Computed values

crystal & system & method & remark & result \\
\hline
amorphous indium gallium zinc oxide with an atomic ratio of In:Ga:Zn = 2:1:2 & In atom (with a share of the trapped electrons; neighbours O at 2.19, 2.22, 2.40 and 2.44 Å; nearest metal Zn at 2.94 Å; 1.94 Å from the defect) at an O vacancy with one H 2.2 Å away (charge -1; as H on metal; the missing O was bonded to 1 In and 3 Zn; the metals nearest to the vacant site are Zn at 1.5 Å, In at 1.9 Å, Zn at 2.4 Å, Zn at 2.5 Å and Zn at 3.7 Å) & r²SCAN & not checked against measurements; a learned potential made the glass; metals trap two of the electrons, and in HSE06 such forms are almost never as stable as charge +1; without the cell's charged background, about 0.2 eV higher per unit of positive charge; with the core hole its sign may differ & initial-state In 1s binding-energy shift (relative to its element's mean in the defect-free film) 0.47 eV; initial-state In 1s binding-energy shift (relative to the same atom without the defect) 0.00 eV \\
amorphous In-Ga-O with In:Ga = 2:1 & In atom (with a share of the trapped electrons; neighbours O at 2.13, 2.19, 2.21 and 2.39 Å; nearest metal Ga at 2.86 Å; 1.9 Å from the defect) at an O vacancy (charge 0; the missing O was bonded to 2 In and 1 Ga; nearest metals Ga at 1.6 Å, In at 1.9 Å, In at 2.6 Å, Ga at 3.1 Å and In at 3.6 Å) & r²SCAN & not checked against measurements; a learned potential made the glass; with the core hole its sign may differ & initial-state In 1s binding-energy shift (relative to its element's mean in the defect-free film) 0.40 eV; initial-state In 1s binding-energy shift (relative to the same atom without the defect) 0.31 eV \\
amorphous In-Zn-O with In:Zn = 5:1 & In atom (bonded to 6 O; 3.20 Å from the defect) at an O vacancy (charge +2; the missing O was bonded to 3 In; nearest metals In at 2.3 Å, In at 2.4 Å, In at 2.4 Å, In at 3.2 Å and In at 3.5 Å) & r²SCAN & not checked against measurements; a learned potential made the glass; without the cell's charged background, about 0.2 eV higher per unit of positive charge; with the core hole its sign may differ & initial-state In 1s binding-energy shift (relative to its element's mean in the defect-free film) 0.37 eV; initial-state In 1s binding-energy shift (relative to the same atom without the defect) 0.06 eV \\
amorphous In-Ga-Zn oxide (In:Ga:Zn = 5:1:6) & In atom (bonded to 6 O; 3.82 Å from the defect) at an O vacancy holding two H (charge +2; as one H on metal and a hydroxyl; the missing O was bonded to 1 In and 2 Zn; nearest metals Zn at 1.9 Å, Zn at 2.0 Å, In at 2.2 Å, Zn at 2.7 Å and Zn at 3.1 Å) & r²SCAN & not checked against measurements; a learned potential made the glass; without the cell's charged background, about 0.2 eV higher per unit of positive charge; with the core hole its sign may differ & initial-state In 1s binding-energy shift (relative to its element's mean in the defect-free film) -0.53 eV; initial-state In 1s binding-energy shift (relative to the same atom without the defect) -0.14 eV \\
amorphous In-Zn-O with In:Zn = 2:1 & In atom (bonded to 5 O; to 4 O without the defect; 3.77 Å from the defect) at an O vacancy holding one H (charge -1; as H on metal; the missing O was bonded to 3 In and 1 Zn; nearest metals In at 1.8 Å, In at 2.3 Å, Zn at 2.7 Å, In at 3.7 Å and In at 3.8 Å) & r²SCAN & not checked against measurements; a learned potential made the glass; it may ionize in a larger cell; metals trap two of the electrons, and in HSE06 such forms are almost never as stable as charge +1; without the cell's charged background, about 0.2 eV higher per unit of positive charge; with the core hole its sign may differ & initial-state In 1s binding-energy shift (relative to its element's mean in the defect-free film) 0.22 eV; initial-state In 1s binding-energy shift (relative to the same atom without the defect) -0.04 eV \\
amorphous indium gallium zinc oxide with an atomic ratio of In:Ga:Zn = 10:1:1 & In atom (bonded to 5 O; to 6 O without the defect; 2.80 Å from the defect) at interstitial H (charge +1; as a hydroxyl; nearest metals Zn at 2.5 Å, In at 2.8 Å, In at 2.9 Å, In at 2.9 Å and In at 3.0 Å) & r²SCAN & not checked against measurements; a learned potential made the glass; without the cell's charged background, about 0.2 eV higher per unit of positive charge; with the core hole its sign may differ & initial-state In 1s binding-energy shift (relative to its element's mean in the defect-free film) 0.12 eV; initial-state In 1s binding-energy shift (relative to the same atom without the defect) 0.17 eV \\
amorphous In-Ga-O with In:Ga = 3:1 & In atom (bonded to 5 O; 3.44 Å from the defect) at interstitial H (charge +1; as a hydroxyl; nearest metals In at 2.5 Å, In at 2.7 Å, In at 2.9 Å, In at 3.2 Å and In at 3.3 Å) & r²SCAN & not checked against measurements; a learned potential made the glass; without the cell's charged background, about 0.2 eV higher per unit of positive charge; with the core hole its sign may differ & initial-state In 1s binding-energy shift (relative to its element's mean in the defect-free film) -0.15 eV; initial-state In 1s binding-energy shift (relative to the same atom without the defect) 0.02 eV \\
amorphous In-Ga-O with In:Ga = 1:1 & In atom (bonded to 6 O; 3.59 Å from the defect) at an O vacancy with one H 3.2 Å away (charge -1; as H on metal; the missing O was bonded to 1 In and 2 Ga; the metals nearest to the vacant site are In at 1.7 Å, Ga at 1.7 Å, Ga at 2.2 Å, Ga at 2.6 Å and Ga at 3.5 Å) & r²SCAN & not checked against measurements; a learned potential made the glass; metals trap two of the electrons, and in HSE06 such forms are almost never as stable as charge +1; includes a lasting rearrangement of the glass; without the cell's charged background, about 0.2 eV higher per unit of positive charge; with the core hole its sign may differ & initial-state In 1s binding-energy shift (relative to its element's mean in the defect-free film) -0.27 eV; initial-state In 1s binding-energy shift (relative to the same atom without the defect) -0.04 eV \\
amorphous indium gallium zinc oxide with an atomic ratio of In:Ga:Zn = 1:4:1 & In atom (bonded to 5 O and 1 H; to 6 O without the defect; 2.17 Å from the defect) at an O vacancy holding two H (charge 0; as two H on metals; the missing O was bonded to 1 In, 1 Ga and 2 Zn; nearest metals Zn at 1.9 Å, Zn at 2.0 Å, In at 2.2 Å, Ga at 2.3 Å and Ga at 3.6 Å) & r²SCAN & not checked against measurements; a learned potential made the glass; includes a lasting rearrangement of the glass; with the core hole its sign may differ & initial-state In 1s binding-energy shift (relative to its element's mean in the defect-free film) 0.36 eV; initial-state In 1s binding-energy shift (relative to the same atom without the defect) 0.22 eV \\
amorphous In-Ga-O with In:Ga = 1:5 & In atom (bonded to 6 O; 3.29 Å from the defect) at interstitial H (charge +1; as a hydroxyl; nearest metals Ga at 2.3 Å, Ga at 2.5 Å, Ga at 2.6 Å, Ga at 2.7 Å and Ga at 2.9 Å) & r²SCAN & not checked against measurements; a learned potential made the glass; without the cell's charged background, about 0.2 eV higher per unit of positive charge; with the core hole its sign may differ & initial-state In 1s binding-energy shift (relative to its element's mean in the defect-free film) -0.27 eV; initial-state In 1s binding-energy shift (relative to the same atom without the defect) 0.17 eV \\
amorphous indium gallium zinc oxide with an atomic ratio of In:Ga:Zn = 3:2:1 & In atom (bonded to 6 O; 3.04 Å from the defect) at interstitial H (charge +1; as a hydroxyl; nearest metals In at 2.6 Å, In at 2.6 Å, Ga at 2.6 Å, Ga at 2.7 Å and In at 3.0 Å) & r²SCAN & not checked against measurements; a learned potential made the glass; without the cell's charged background, about 0.2 eV higher per unit of positive charge; with the core hole its sign may differ & initial-state In 1s binding-energy shift (relative to its element's mean in the defect-free film) -0.14 eV; initial-state In 1s binding-energy shift (relative to the same atom without the defect) 0.10 eV \\
amorphous indium gallium zinc oxide with an atomic ratio of In:Ga:Zn = 1:3:6 & In atom (bonded to 5 O; 2.87 Å from the defect) at an O vacancy holding two H (charge 0; as two H on metals; the missing O was bonded to 3 In and 1 Zn; nearest metals Zn at 2.3 Å, In at 2.3 Å, In at 2.4 Å, In at 2.5 Å and In at 3.0 Å) & r²SCAN & not checked against measurements; a learned potential made the glass; with the core hole its sign may differ & initial-state In 1s binding-energy shift (relative to its element's mean in the defect-free film) 0.04 eV; initial-state In 1s binding-energy shift (relative to the same atom without the defect) 0.11 eV \\
amorphous indium gallium zinc oxide with an atomic ratio of In:Ga:Zn = 4:1:1 & In atom (bonded to 5 O; 3.15 Å from the defect) at an O vacancy holding one H (charge +1; as H on metal; the missing O was bonded to 3 In; nearest metals In at 2.1 Å, In at 2.3 Å, In at 2.5 Å, In at 3.1 Å and In at 3.2 Å) & r²SCAN & not checked against measurements; a learned potential made the glass; without the cell's charged background, about 0.2 eV higher per unit of positive charge; with the core hole its sign may differ & initial-state In 1s binding-energy shift (relative to its element's mean in the defect-free film) 0.00 eV; initial-state In 1s binding-energy shift (relative to the same atom without the defect) 0.19 eV \\
amorphous In-Zn-O with In:Zn = 1:3 & In atom (bonded to 4 O; 3.95 Å from the defect) at interstitial H (charge -1; as H on metal; nearest metals Zn at 1.6 Å, Zn at 1.9 Å, In at 2.2 Å, Zn at 3.0 Å and Zn at 3.1 Å) & r²SCAN & not checked against measurements; a learned potential made the glass; usually not the lowest form at this charge; without the cell's charged background, about 0.2 eV higher per unit of positive charge; with the core hole its sign may differ & initial-state In 1s binding-energy shift (relative to its element's mean in the defect-free film) 0.14 eV; initial-state In 1s binding-energy shift (relative to the same atom without the defect) -0.07 eV \\
amorphous indium gallium zinc oxide with an atomic ratio of In:Ga:Zn = 2:1:1 & In atom (bonded to 6 O; to 7 O without the defect; 2.25 Å from the defect) at an O vacancy holding one H (charge +1; as H on metal; the missing O was bonded to 3 In and 1 Zn; nearest metals In at 2.0 Å, Zn at 2.0 Å, In at 2.3 Å, In at 2.4 Å and Ga at 3.2 Å) & r²SCAN & not checked against measurements; a learned potential made the glass; without the cell's charged background, about 0.2 eV higher per unit of positive charge; with the core hole its sign may differ & initial-state In 1s binding-energy shift (relative to its element's mean in the defect-free film) 0.03 eV; initial-state In 1s binding-energy shift (relative to the same atom without the defect) 0.40 eV \\
amorphous In-Ga-O with In:Ga = 1:2 & In atom (bonded to 5 O; to 6 O without the defect; 2.90 Å from the defect) at interstitial H (charge -1; as a hydroxyl; nearest metals Ga at 2.4 Å, Ga at 2.6 Å, In at 2.7 Å, Ga at 2.9 Å and In at 2.9 Å) & r²SCAN & not checked against measurements; a learned potential made the glass; metals trap two of the electrons, and in HSE06 such forms are almost never as stable as charge +1; includes a lasting rearrangement of the glass; without the cell's charged background, about 0.2 eV higher per unit of positive charge; with the core hole its sign may differ & initial-state In 1s binding-energy shift (relative to its element's mean in the defect-free film) 0.06 eV; initial-state In 1s binding-energy shift (relative to the same atom without the defect) 0.28 eV \\
a-InGaZnO$_4$ model prepared by cooling at 3 K/ps & In atom (neighbours O at 2.09, 2.12, 2.14, 2.19, 2.21 and 2.47 Å; nearest metal Zn at 2.80 Å), non-defective cell, melt-quench realization 6 & r²SCAN & not checked against measurements; a learned potential made the glass & initial-state In 1s binding-energy shift (relative to its element's mean in the defect-free film) -0.28 eV \\
amorphous indium gallium zinc oxide with an atomic ratio of In:Ga:Zn = 1:1:2 & In atom (bonded to 5 O; 3.35 Å from the defect) at interstitial H (charge -1; as H on metal; nearest metals Zn at 1.7 Å, Ga at 1.7 Å, Zn at 2.6 Å, Ga at 3.2 Å and In at 3.3 Å) & r²SCAN & not checked against measurements; a learned potential made the glass; usually not the lowest form at this charge; includes a lasting rearrangement of the glass; without the cell's charged background, about 0.2 eV higher per unit of positive charge; with the core hole its sign may differ & initial-state In 1s binding-energy shift (relative to its element's mean in the defect-free film) -0.18 eV; initial-state In 1s binding-energy shift (relative to the same atom without the defect) -0.13 eV \\
amorphous In-Ga-Zn oxide (In:Ga:Zn = 2:3:1) & In atom (bonded to 6 O; 2.58 Å from the defect) at an O vacancy (charge +2; the missing O was bonded to 1 In and 2 Ga; nearest metals Ga at 2.3 Å, Ga at 2.4 Å, In at 2.6 Å, Zn at 2.8 Å and Ga at 3.1 Å) & r²SCAN & not checked against measurements; a learned potential made the glass; includes a lasting rearrangement of the glass; without the cell's charged background, about 0.2 eV higher per unit of positive charge; with the core hole its sign may differ & initial-state In 1s binding-energy shift (relative to its element's mean in the defect-free film) 0.23 eV; initial-state In 1s binding-energy shift (relative to the same atom without the defect) 0.21 eV \\
amorphous indium gallium zinc oxide with an atomic ratio of In:Ga:Zn = 3:1:2 & In atom (bonded to 5 O; to 6 O without the defect; 2.06 Å from the defect) at an O vacancy with one H 2.1 Å away (charge -1; as H on metal; the missing O was bonded to 3 In; the metals nearest to the vacant site are In at 1.8 Å, In at 2.1 Å, In at 2.5 Å, In at 3.7 Å and In at 3.7 Å) & r²SCAN & not checked against measurements; a learned potential made the glass; the structure isn't a minimum in HSE06; it may ionize in a larger cell; metals trap two of the electrons, and in HSE06 such forms are almost never as stable as charge +1; without the cell's charged background, about 0.2 eV higher per unit of positive charge; with the core hole its sign may differ & initial-state In 1s binding-energy shift (relative to its element's mean in the defect-free film) -0.13 eV; initial-state In 1s binding-energy shift (relative to the same atom without the defect) 0.53 eV \\
amorphous indium gallium zinc oxide with an atomic ratio of In:Ga:Zn = 3:1:1 & In atom (bonded to 5 O; 3.66 Å from the defect) at an O vacancy (charge +2; the missing O was bonded to 2 In and 2 Zn; nearest metals Zn at 2.2 Å, In at 2.5 Å, Zn at 2.6 Å, In at 2.7 Å and Zn at 3.6 Å) & r²SCAN & not checked against measurements; a learned potential made the glass; without the cell's charged background, about 0.2 eV higher per unit of positive charge; with the core hole its sign may differ & initial-state In 1s binding-energy shift (relative to its element's mean in the defect-free film) 0.13 eV; initial-state In 1s binding-energy shift (relative to the same atom without the defect) 0.12 eV \\
amorphous In$_2$O$_3$ & In atom (bonded to 5 O; 2.94 Å from the defect) at an O vacancy (charge 0; the missing O was bonded to 4 In; nearest metals In at 1.8 Å, In at 1.9 Å, In at 2.2 Å, In at 2.9 Å and In at 3.5 Å) & r²SCAN & not checked against measurements; a learned potential made the glass; it may ionize in a larger cell; with the core hole its sign may differ & initial-state In 1s binding-energy shift (relative to its element's mean in the defect-free film) 0.49 eV; initial-state In 1s binding-energy shift (relative to the same atom without the defect) 0.18 eV \\
amorphous In-Zn-O with In:Zn = 1:2 & In atom (bonded to 5 O; 3.23 Å from the defect) at interstitial H (charge +1; as a hydroxyl; nearest metals Zn at 2.3 Å, In at 2.7 Å, Zn at 2.8 Å, In at 2.9 Å and Zn at 3.0 Å) & r²SCAN & not checked against measurements; a learned potential made the glass; includes a lasting rearrangement of the glass; without the cell's charged background, about 0.2 eV higher per unit of positive charge; with the core hole its sign may differ & initial-state In 1s binding-energy shift (relative to its element's mean in the defect-free film) 0.18 eV; initial-state In 1s binding-energy shift (relative to the same atom without the defect) -0.24 eV \\